Pt3SnSSe7 in P3m1, neutral platinum monovacancy (V_Pt) (site 1 of 3), calculated in a cell of 36 atoms by HSE06+D3(BJ) -> N(E) within ~0.4 eV of EF 0.093 states/eV per atom
Al4Pt3IrY2 in P-4m2 by r2SCAN+D3(BJ) -> N(E) within ~0.4 eV of EF 0.506 states/eV per atom
ZnPt6Sb in P4/mmm by vdW-DF2 -> N(E) within ~0.4 eV of EF 0.641 states/eV per atom
Sn3CuAu in P-1, neutral antisite copper on the gold sublattice (Cu_Au), calculated in a cell of 30 atoms by r²SCAN -> N(E) within ~0.4 eV of EF 0.407 states/eV per atom
Pt3Fe in I4/mmm by r²SCAN -> N(E) within ~0.4 eV of EF 0.845 states/eV per atom, spin polarisation of the electronic states near the Fermi level -14.70 %, maximum local spin moment 3.435 Bohr magnetons [observed: Pt3Fe (Pm-3m): ordered moment 3.3 μB (for Fe)]
TiHf3C2N2 in C2/m, neutral hafnium monovacancy (V_Hf) (site 4 of 4), calculated in a cell of 48 atoms by GGA-PBEsol -> N(E) within ~0.4 eV of EF 0.253 states/eV per atom
Ti4GaC2S in P-6m2, Hg substituting for Ga, 1 in 4 by HSE -> N(E) within ~0.4 eV of EF 0.246 states/eV per atom
A15 CoV3 by optB88-vdW (remark: doubtful: the average over energy may be far from the value at the Fermi level itself, and can even change the other way) -> N(E) within ~0.4 eV of EF 1.095 states/eV per atom